1. WHfO₄ [P2₁/c, monoclinic]: r2SCAN meta-GGA mean atomic volume 11.8 A^3/atom
2. In₂Pt₂Te₅ [P3̄m1, trigonal]: r2SCAN+rVV10 ΔE_f -0.41 eV atom⁻¹
3. Ga₂AgPd [P2₁, monoclinic]: r2SCAN meta-GGA magnetic moment 0.00 Bohr magnetons per atom
4. Pt₃MoP₅ [Pca2₁, orthorhombic]: r2SCAN+rVV10 ΔE_f -0.62 eV atom⁻¹
5. Sn₂BaAsN [C222₁, orthorhombic]: r2SCAN meta-GGA mean atomic volume 28.3 A^3/atom
6. InAu₂YSe₅ [P1̄, triclinic]: r2SCAN+rVV10 mean atomic volume 27.1 A^3/atom
7. Ir₂InCo₂NaS₈ [P1̄, triclinic]: r2SCAN+rVV10 magnetic moment 0.00 Bohr magnetons per atom
8. Mn₅Si₃B [P6₃/mcm, hexagonal]: r2SCAN meta-GGA shear modulus 110 GPa, elastic modulus (E) 269 GPa
9. PbSr₃PoTe₃ [Pm3̄m, cubic]: HSE06 hybrid DFT calculated minimum direct band gap 1.86 eV
10. InMoO6 [P-1]: r2SCAN+rVV10 mean atomic volume 14.6 A^3/atom
11. hafnium dioxide [P2₁/m, monoclinic]: r2SCAN+U mass density 10.06 g/cm³ [measured: HfO2 (phase not stated): density 10.01 g/cm³]
12. SnBe₄S₄ [Imm2, orthorhombic]: r2SCAN+rVV10 mean atomic volume 16.1 A^3/atom
13. CoY [I4₁/amd, tetragonal]: r2SCAN meta-GGA mass density 5.85 g/cm³, energy relative to competing phases 39 meV per atom, cohesive energy of the solid 4.50 eV atom⁻¹, total DOS at the Fermi energy 0.41 per eV per atom
14. NaCa6Mn7Te14 [P-3]: r2SCAN meta-GGA shear modulus 21 GPa, elastic modulus (E) 55 GPa
15. Ag₃ScSb₂ [R3̄m, rhombohedral]: r2SCAN+rVV10 mean atomic volume 23.4 A^3/atom
16. InNiTlI₆ [P312, trigonal]: r2SCAN+U max. atomic moment 1.56 μB, magnetization 0.00 T, E(lowest non-FM order) − E(FM) -2 meV per magnetic atom
17. BiCu [P2₁/c, monoclinic]: optB86b-vdW mean atomic volume 23.3 A^3/atom
18. Co2B [I4/mcm]: r2SCAN meta-GGA ΔE_f -0.18 eV atom⁻¹
19. Fe₃Ti₃N [Fd3̄m, cubic]: BEEF-vdW magnetic moment 0.59 Bohr magnetons per atom
20. CuV4O10 [C2]: r2SCAN meta-GGA ΔE_f -2.33 eV atom⁻¹
21. TiP-type HfAs: r2SCAN meta-GGA ΔE_f -1.15 eV atom⁻¹
22. Zn3MoO5 [P3]: r2SCAN meta-GGA mean atomic volume 12.0 A^3/atom
23. Ni₃Ca₆NaO₁₂ [R32, rhombohedral]: r2SCAN meta-GGA max. atomic moment 1.89 μB, magnetization 0.00 T, E(lowest non-FM order) − E(FM) -3 meV per magnetic atom
24. MnW₂B₂ [Cmmm, orthorhombic]: r2SCAN meta-GGA shear modulus 199 GPa, elastic modulus (E) 480 GPa